tetragonal FeCaO2 (P-421m, no. 113), neutral missing Fe atom (V_Fe), Fe-rich; r2SCAN+U; ΔM_net 2 μB
monoclinic Zr3O3N2 (Cm, no. 8), Cl-for-O substitution (Cl_O), 2a site, fractional coordinates 0.9, 0, 0.55, growth limit where the defect forms most readily; r2SCAN with HSE06 band edges; formation energy (E_F = E_g/2) 0.87 eV